Calculated properties

compound, space group, lab value, functional, result
Cu1 Fe1 Mg1 O3, C2/m, -, r2SCAN+U, mass density 4.94 g cm⁻³; decomposition energy (negative if stable) 31 meV/atom
Po1 Sb2, P-3m1, -, r2SCAN+rVV10, mass density 7.58 g cm⁻³; decomposition energy (negative if stable) 6 meV/atom; E_coh 2.68 eV atom⁻¹; density of states at the Fermi energy 0.05 per eV per atom
In2 Nb1 V5, P-4m2, -, DFT (r2SCAN), mass density 7.24 g cm⁻³; decomposition energy (negative if stable) 119 meV/atom; E_coh 4.30 eV atom⁻¹; density of states at the Fermi energy 0.83 per eV per atom
Ta, P6/mmm, "Ta (Im-3m): density = 16.4 g/cm³ (near STP), cohesive energy = 186.8 kcal/mol (298 K)", DFT (r2SCAN), mass density 16.11 g cm⁻³; E_coh 7.84 eV atom⁻¹; density of states at the Fermi energy 0.858 per eV per atom
Be3 Ni1 Ti4, Im-3m, -, DFT (r2SCAN), mass density 4.45 g cm⁻³; decomposition energy (negative if stable) 52 meV/atom; E_coh 4.54 eV atom⁻¹; density of states at the Fermi energy 0.29 per eV per atom
Br6 Si1 Yb1, P-3, -, r2SCAN+rVV10, mass density 3.96 g cm⁻³; decomposition energy (negative if stable) 15 meV/atom; E_coh 3.38 eV atom⁻¹; density of states at the Fermi energy 0.61 per eV per atom
Ba1 Ni1 O4 Y1, Pnma, -, r2SCAN+U, mass density 6.25 g cm⁻³; decomposition energy (negative if stable) 23 meV/atom
Cu1 Mo1 O6 Ti2, P21/c, -, r2SCAN+U, mass density 5.15 g cm⁻³; decomposition energy (negative if stable) 101 meV/atom; density of states at the Fermi energy 0.07 per eV per atom
Pt2 Se1, P21/m, -, r2SCAN+rVV10, mass density 14.17 g cm⁻³; decomposition energy (negative if stable) 90 meV/atom; density of states at the Fermi energy 0.82 per eV per atom
Mo7 N24, Im-3m, -, DFT (r2SCAN), mass density 3.04 g cm⁻³; decomposition energy (negative if stable) 256 meV/atom; E_coh 5.03 eV atom⁻¹; density of states at the Fermi energy 0.02 per eV per atom
Ge2 Te1, P3m1, -, r2SCAN+rVV10, mass density 5.90 g cm⁻³; decomposition energy (negative if stable) 39 meV/atom; E_coh 3.55 eV atom⁻¹; density of states at the Fermi energy 0.11 per eV per atom
Ca1 Fe15 Mn8 O32, P-1, -, r2SCAN+U, mass density 4.86 g cm⁻³; decomposition energy (negative if stable) 54 meV/atom; density of states at the Fermi energy 0.13 per eV per atom
As1 Mg1 P1 Sn1, I212121, -, r2SCAN+rVV10, mass density 3.97 g cm⁻³; decomposition energy (negative if stable) 3 meV/atom; E_coh 3.37 eV atom⁻¹
Cr1 O5 Sr2 Y1, P-421m, -, r2SCAN+U, mass density 5.27 g cm⁻³
Cr1 Mn1 Te2, P2/c, -, r2SCAN+rVV10, mass density 6.30 g cm⁻³; E_coh 3.47 eV atom⁻¹; density of states at the Fermi energy 0.176 per eV per atom
PtSc2S4, P-1, -, r2SCAN+rVV10, mass density 4.83 g cm⁻³; decomposition energy (negative if stable) 63 meV/atom; E_coh 5.50 eV atom⁻¹